Q: What does DFT-PBEsol give for MgAg₂ (space group Cmcm) (pressurized to 12 GPa)?
A: The volume is 15.5 Å³/atom.

As measured, MnCO3 (R-3c) has a = 4.768, c = 15.635 Å (rhodochrosite, single crystal, X-ray diffraction) and a density of 3.6 g/cm³ (rhodochrosite, mean specific gravity of gem material).
Task: estimate the DFT (r2SCAN) result for rhodochrosite (manganese carbonate).
Answer: lattice constant a 4.775 Å, lattice constant c 15.51 Å, density 3.739 g/cm³, mean distance to the nearest neighbour 1.470 Å, shortest distance from C to its first shell of neighbours 1.292 Å and longest distance from C to its first shell of neighbours 1.292 Å

Task: estimate the hybrid DFT (HSE06) result for HfZrGeTiO₈ (space group I-4) (lattice parameters set to HfZrGeSiO₈ values).
Answer: theoretical band gap 5.08 eV

Task: estimate the r2SCAN+rVV10 result for ordered SnSSe₀.₇₅Te₀.₂₅ (space group Pm) (lattice parameters set to W₄S₄Se₃Te values).
Answer: mean distance to the nearest neighbour 2.541 Å and mean distance from the Sn site to its 6 nearest neighbours 2.794 Å

Task: estimate the r2SCAN+rVV10 result for HfSnS₃Se (space group P3m1) (uniaxially strained by +1.2% along [1-100]).
Answer: hole mass (harmonic mean over directions) 0.342 m_e

Q: What does DFT-PBEsol give for α-lanthanum dicarbide (uniaxially strained by +0.8% along [001])?
A: The mean transverse strain is -0.089 %.

Q: What does GFN1-xTB (tight binding) give for ordered Ge₀.₁₂₅Si₀.₈₇₅ (space group P-43m) ((001) biaxial strain, ε = -1.2%)?
A: The energy relative to the unstrained cell is 2.650 meV/atom and the mean in-plane stress, positive in tension is -1.609 GPa.

Q: What does PET-OMAD-S (machine-learned potential) give for ordered In₂S₂.₅Se₀.₅ (space group C2) (uniaxially strained by +1% along [100], zero transverse strain) (remark: without LO-TO splitting)?
A: The top optical phonon is 321 cm-1.

Task: estimate the BLYP result for K2NiF4-type Sr₂ZrO₄ ((001) biaxial strain, ε = -3%).
Answer: volume 15.7 Å³/atom

Task: estimate the DFT-PBEsol result for Y₃InC (space group Pm-3m) ((110) biaxial strain, ε = -1.2%).
Answer: theoretical band gap 0.00 eV

Q: What does PET-OMat-S (machine-learned potential) give for ordered In₀.₂Ga₀.₆Al₀.₂P (space group R3m) ((0001) biaxial strain, ε = +1.5%)?
A: The energy relative to the unstrained cell is 4.822 meV/atom and the mean in-plane stress, positive in tension is 2.288 GPa.

Task: estimate the BLYP result for ScGeGaTe₄ (space group I-4m2).
Answer: theoretical band gap 0.00 eV

Measurements on LaLuO3 (perovskite, Pnma) find an optical gap of 5.6 eV.
Task: estimate the HSE06@PBE result for lanthanum lutetium oxide (space group P2₁/m).
Answer: theoretical smallest direct gap 6.022 eV

Q: What does SevenNet-l3i5 (machine-learned potential) give for Cu₆AlSi (space group Pmm2)?
A: The bulk modulus is 141 GPa.

Q: What does DFT (r2SCAN) give for Ba₃Sn₂TiO₉ (space group P4/mmm) ((100) biaxial strain, ε = -1.6%) (remark: doubtful)?
A: The hole mass (harmonic mean over directions) is 1.316 m_e.

Q: What does PBE+D3(BJ) give for Sc2SeTe2 (space group R-3m)?
A: The density is 5.435 g/cm³, the mean distance to the nearest neighbour is 2.816 Å, the lattice constant a is 3.931 Å, the lattice constant c is 29.05 Å and the mean distance from the Sc site to its 6 nearest neighbours is 2.816 Å.